Task: estimate the DFT-PBEsol result for Ta3W3Ru2 (Immm).
Answer: DOS within ~0.2 eV of EF 1.002 states/eV per atom, shear modulus (VRH average) 90.88 GPa, polycrystalline Young's modulus (Hill) 245.6 GPa, Poisson's ratio νH in the Hill approximation 0.351, longitudinal acoustic velocity (polycrystalline average) 4.824 km s⁻¹ and polycrystalline transverse sound velocity 2.311 km s⁻¹

Task: estimate the DFT-r2SCAN result for MgYNO (#29).
Answer: bulk modulus K 126 GPa